an O vacancy near the interface of HfO2 on GaN(0001), 3.7 Å into the amorphous HfO2 from interface 1, the Ga face, (0001), of GaN against HfO2, at a site bonded to 3 Hf; r2SCAN (remark: one site in one model; one charge is only metastable; includes a wider rearrangement of the stack; not converged with the cell's size; a lower structure may be missing; the same calculation in HSE06 missed its lab check); E(+2/+1) − E_V, with E_V of GaN: 3.58 eV
gallium vacancy near the interface of Al₂SiO₅ with the (0001) surface of GaN, 4.1 Å inside GaN from its N-polar (0001̄) interface with Al₂SiO₅ (interface 2), bonded to 4 N; r2SCAN (remark: one site in one model; the defect moves or rebonds away from this site; not converged with the cell's size; the same calculation in HSE06 missed its lab check); E(+3/+2) − E_V, with E_V of GaN: 0.43 eV; E(+2/0) − E_V, with E_V of GaN: 0.35 eV
S substituted for the threefold-coordinated N of a dangling bond backed by three Ga, near the interface of SiO₂ with the polar faces of GaN, 1.1 Å inside GaN from interface 2, SiO₂/GaN on the (0001̄) N face; HSE06 (remark: one site in one model; a metastable level; the defect moves or rebonds away from this site; this method missed its lab check); E(+2/+1) − E_V, with E_V of GaN: 1.44 eV
N vacancy near the interface of Si₃N₄ deposited on the polar faces of GaN, 1.4 Å inside GaN from interface 1, Si₃N₄/GaN on the (0001) Ga face; HISS (remark: one site in one model; a metastable level in HSE06; the defect moves or rebonds away from this site; the same calculation in HSE06 missed its lab check); E(0/-1) − E_V, with E_V of GaN: 2.59 eV
complex of one oxygen vacancy and 2 hydrogen atoms near the interface of Al₂O₃ on GaN(0001), a-Al₂O₃/GaN(0001) Ga-face, interface 1, 1.1 Å into the a-Al₂O₃; HISS (remark: one site in one model; a metastable level in HSE06; the same calculation in HSE06 missed its lab check); E(+2/+1) − E_V, with E_V of GaN: 3.80 eV; E(+1/0) − E_V, with E_V of GaN: 1.68 eV